{"compound": "orthorhombic NpSr2S4", "space_group": "Pbam, no. 55", "method": "r2SCAN+rVV10", "magnetisation [T]": 0.19}
{"compound": "orthorhombic InAu2Ba", "space_group": "Pnma, no. 62", "method": "DFT-r2SCAN", "states at Fermi level with spin-orbit coupling [per eV per atom]": 0.29}
{"compound": "tetragonal GaIn2F5", "space_group": "I4mm, no. 107", "method": "r2SCAN+rVV10", "calculated band gap [eV]": 2.73}
{"compound": "Na2Ca2(CO3)3", "space_group": "Amm2", "method": "DFT-r2SCAN", "electron effective mass [m_e]": 0.77}
{"compound": "Yb7Co4InGe12", "space_group": "P4/m", "method": "DFT-r2SCAN", "resistivity times mean free path along worst axis [×10⁻¹⁶ Ω m²]": 45.6}
{"compound": "monoclinic Ba2GeAsP", "space_group": "P2_1/m, no. 11", "method": "r2SCAN+rVV10", "density [g/cm³]": 4.92}
{"compound": "Sr2GaAsTe5", "space_group": "Cmc21", "method": "r2SCAN+rVV10 shifted to the HSE06 gap", "calculated onset above band gap [eV]": 0.40, "onset of direct absorption at 10 per μm [eV]": 1.91, "efficiency of an ideal solar cell 0.5 μm thick by direct absorption [%]": 21.5}
{"compound": "orthorhombic Sn4Cu4Sc3", "space_group": "Immm, no. 71", "method": "DFT-r2SCAN", "states at the Fermi level [per eV per atom]": 0.21}